DFT results

crystal & symmetry & system & functional & remark & result \\
\hline
BiTi3 & C2, monoclinic & neutral bismuth antisite on the titanium site (BiTi) (14-fold site), 32-atom supercell & DFT-PBEsol & - & electronic density of states near the Fermi level (within about 0.4 eV) 1.047 states/eV per atom \\
BiSb2Sc4 & I-42d, tetragonal & neutral antimony-site vacancy (VSb), 28-atom supercell & r2SCAN+SOC & - & electronic density of states near the Fermi level (within about 0.4 eV) 1.072 states/eV per atom \\
Au7GaSb2Sn2 & I4/mmm, tetragonal & neutral tin antisite on the gold site (SnAu) (6-fold site), 24-atom supercell & DFT-PBEsol & - & electronic density of states near the Fermi level (within about 0.4 eV) 0.437 states/eV per atom \\
Fe3Te8 & R-3 & V substituting for Fe, 1 in 9 & DFT-PBEsol & - & electronic density of states near the Fermi level (within about 0.4 eV) 0.732 states/eV per atom; electron spin polarization in an energy window around E_F -19.85 %; total spin magnetic moment of the cell 5.959 μ_B; largest on-site spin moment 1.711 μ_B \\
Hf4N3 & R3m & - & revTPSS & - & electronic density of states near the Fermi level (within about 0.4 eV) 0.426 states/eV per atom \\
yttrium hexaboride & Pm-3m, cubic & - & optB88-vdW & - & electronic density of states near the Fermi level (within about 0.4 eV) 0.124 states/eV per atom \\
Sn2Te3 & R-3m, rhombohedral & selenium at the tellurium position (SeTe) (3-fold site), 1 of 21 replaced & optB88-vdW & - & electronic density of states near the Fermi level (within about 0.4 eV) 0.498 states/eV per atom \\
La2Pt5Zn5 & Pmmm & Co substituting for Pt (next to 6 Zn), 1 in 10 & DFT (r2SCAN) & - & electronic density of states near the Fermi level (within about 0.4 eV) 0.493 states/eV per atom \\
Co3V & Pm-3m, cubic & - & vdW-DF-C09 & - & electronic density of states near the Fermi level (within about 0.4 eV) 1.021 states/eV per atom \\
Ni3Ta2Zn & P63/mmc, hexagonal & molybdenum at the tantalum position (MoTa), 1 of 12 replaced & hybrid DFT (HSE06) & doubtful: the cells may differ in a second way, such as a distortion that only some of them made, so their differences needn't come from the stated change & electronic density of states near the Fermi level (within about 0.4 eV) 0.662 states/eV per atom \\
C4MoNbTi6 & R3m, rhombohedral & neutral hydrogen interstitial (H(i)), 24-atom supercell & DFT-PBEsol & - & electronic density of states near the Fermi level (within about 0.4 eV) 0.718 states/eV per atom \\
Fe4InTa & F-43m, cubic & neutral indium antisite on the tantalum site (InTa), 24-atom supercell & hybrid DFT (HSE06) & - & electronic density of states near the Fermi level (within about 0.4 eV) 0.497 states/eV per atom; electron spin polarization in an energy window around E_F -38.74 %; total spin magnetic moment of the cell 39.94 μ_B; largest on-site spin moment 2.939 μ_B \\
PtAuCuIn & I-4m2 & - & DFT (r2SCAN) & - & electronic density of states near the Fermi level (within about 0.4 eV) 0.297 states/eV per atom \\
AsLa8P3Te4 & R-3m, rhombohedral & - & DFT (LDA) & - & electronic density of states near the Fermi level (within about 0.4 eV) 0.385 states/eV per atom \\
AuBi2Y & P4/mmm, tetragonal & tin at the bismuth position (SnBi), 1 of 16 replaced & DFT-PBEsol & - & electronic density of states near the Fermi level (within about 0.4 eV) 0.467 states/eV per atom \\
SSe3TaW & Cm, monoclinic & - & rVV10 & - & electronic density of states near the Fermi level (within about 0.4 eV) 0.376 states/eV per atom \\
IrSrTa & P4/nmm, tetragonal & neutral iridium-site vacancy (VIr), 24-atom supercell & DFT-PBEsol & - & electronic density of states near the Fermi level (within about 0.4 eV) 0.816 states/eV per atom \\
fluorite-type In2Pt & - & aluminum at the platinum position (AlPt), 1 of 8 replaced & hybrid DFT (HSE06) & - & electronic density of states near the Fermi level (within about 0.4 eV) 0.329 states/eV per atom \\
Ca2Pt4ZnSn3 & P-4m2 & neutral Sn vacancy (5-fold site), 30-atom cell & DFT-PBEsol & - & electronic density of states near the Fermi level (within about 0.4 eV) 0.506 states/eV per atom \\
LaMg8Sb6 & R-3, rhombohedral & bismuth at the antimony position (BiSb), 1 of 12 replaced & DFT-PBEsol & - & electronic density of states near the Fermi level (within about 0.4 eV) 0.218 states/eV per atom \\
AuN4Sr8 & R-3m, rhombohedral & barium at the strontium position (BaSr) (site 1 of 2), 1 of 16 replaced & BEEF-vdW & - & electronic density of states near the Fermi level (within about 0.4 eV) 0.271 states/eV per atom \\
Au2CrPd9 & P4/mmm, tetragonal & - & AM05 & not the ground state & electronic density of states near the Fermi level (within about 0.4 eV) 1.274 states/eV per atom; electron spin polarization in an energy window around E_F 21.99 %; largest on-site spin moment 2.957 μ_B \\
Al4CoIr2Ni & P4/mmm, tetragonal & iron at the nickel position (FeNi), 1 of 4 replaced & BLYP & - & electronic density of states near the Fermi level (within about 0.4 eV) 0.377 states/eV per atom; electron spin polarization in an energy window around E_F 10.39 %; total spin magnetic moment of the cell 2.45 μ_B; largest on-site spin moment 0.522 μ_B \\
AlCo3Si5 & P-1, triclinic & - & DFT-PBEsol & - & electronic density of states near the Fermi level (within about 0.4 eV) 0.479 states/eV per atom \\
HfMnIr2Co2Al2 & P-4m2 & In substituting for Al (8-fold site), 1 in 8 & DFT (r2SCAN) & - & electronic density of states near the Fermi level (within about 0.4 eV) 0.270 states/eV per atom; electron spin polarization in an energy window around E_F 31.87 %; total spin magnetic moment of the cell 20.35 μ_B; largest on-site spin moment 3.489 μ_B \\
β-Ti3Au & Pm-3n & Ir substituting for Au, 1 in 8 & DFT-PBEsol & - & electronic density of states near the Fermi level (within about 0.4 eV) 1.105 states/eV per atom \\
Al6Co5Rh & P4/mmm, tetragonal & tin at the aluminum position (SnAl) (site 1 of 3), 1 of 24 replaced & DFT (LDA) & - & electronic density of states near the Fermi level (within about 0.4 eV) 0.508 states/eV per atom; total spin magnetic moment of the cell 0.009 μ_B; largest on-site spin moment 0.004 μ_B \\
Ti5Ta5W2 & C2/m & neutral Ti-on-Ta antisite (site 1 of 3), 36-atom cell & r2SCAN+SOC & - & electronic density of states near the Fermi level (within about 0.4 eV) 1.296 states/eV per atom \\
AgIn5 & I4/mcm, tetragonal & - & DFT (LDA) & - & electronic density of states near the Fermi level (within about 0.4 eV) 0.396 states/eV per atom \\
CuIn2Nb & P4/mmm, tetragonal & neutral indium antisite on the niobium site (InNb), 32-atom supercell & DFT (r2SCAN) & - & electronic density of states near the Fermi level (within about 0.4 eV) 0.363 states/eV per atom \\
Zr3Pt2PdZn3 & P31m & neutral N interstitial, 27-atom cell & r2SCAN+SOC & - & electronic density of states near the Fermi level (within about 0.4 eV) 0.537 states/eV per atom \\
Pd2RhSn3Y3 & P31m, trigonal & cadmium at the tin position (CdSn), 1 of 9 replaced & DFT-PBEsol & - & electronic density of states near the Fermi level (within about 0.4 eV) 0.473 states/eV per atom \\